Crystal & Symmetry & Theory & Result \\
\hline
MnPd$_{6}$Cu & P4/mmm & r2SCAN & plasma frequency 4.62 eV; rms Fermi velocity 3.51 ×10⁵ m/s; resistivity times mean free path 10.2 ×10⁻¹⁶ Ω m²; lowest plasma frequency 4.25 eV; highest plasma frequency 4.80 eV; resistivity times mean free path along best axis 9.57 ×10⁻¹⁶ Ω m² \\
SrCa2YS4 & P2/m & r2SCAN & plasma frequency 3.46 eV; rms Fermi velocity 6.75 ×10⁵ m/s; resistivity times mean free path 28.0 ×10⁻¹⁶ Ω m²; lowest plasma frequency 3.23 eV; highest plasma frequency 3.70 eV; resistivity times mean free path along best axis 25.4 ×10⁻¹⁶ Ω m² \\
Ca$_{2}$AgAl & P4/mmm & r2SCAN & plasma frequency 5.67 eV; rms Fermi velocity 7.20 ×10⁵ m/s; resistivity times mean free path 11.7 ×10⁻¹⁶ Ω m²; lowest plasma frequency 5.30 eV; highest plasma frequency 5.84 eV; resistivity times mean free path along best axis 11.4 ×10⁻¹⁶ Ω m² \\
Sc$_{2}$GaN & R$\bar{3}$m & r2SCAN & plasma frequency 4.55 eV; rms Fermi velocity 5.10 ×10⁵ m/s; resistivity times mean free path 13.1 ×10⁻¹⁶ Ω m²; lowest plasma frequency 3.49 eV; highest plasma frequency 4.99 eV; resistivity times mean free path along best axis 11.5 ×10⁻¹⁶ Ω m² \\
PbCr5S8 & C2/m & r2SCAN & plasma frequency 1.61 eV; rms Fermi velocity 2.72 ×10⁵ m/s; resistivity times mean free path 89.2 ×10⁻¹⁶ Ω m²; lowest plasma frequency 0.36 eV; highest plasma frequency 2.70 eV; resistivity times mean free path along best axis 41.5 ×10⁻¹⁶ Ω m² \\
Ni$_{6}$CuGa$_{3}$ & P2$_{1}$/m & r2SCAN & plasma frequency 3.98 eV; rms Fermi velocity 3.67 ×10⁵ m/s; resistivity times mean free path 12.0 ×10⁻¹⁶ Ω m²; lowest plasma frequency 3.31 eV; highest plasma frequency 4.63 eV; resistivity times mean free path along best axis 8.67 ×10⁻¹⁶ Ω m² \\
SrCaIrO$_{6}$ & P$\bar{3}$1c & r2SCAN & plasma frequency 0.89 eV; rms Fermi velocity 0.98 ×10⁵ m/s; resistivity times mean free path 66.2 ×10⁻¹⁶ Ω m²; spin polarisation of current 99 % \\
HfCu$_{4}$Al$_{8}$ & I4/mmm & r2SCAN & plasma frequency 4.14 eV; rms Fermi velocity 5.82 ×10⁵ m/s; resistivity times mean free path 17.9 ×10⁻¹⁶ Ω m²; lowest plasma frequency 3.98 eV; highest plasma frequency 4.21 eV; resistivity times mean free path along best axis 17.9 ×10⁻¹⁶ Ω m² \\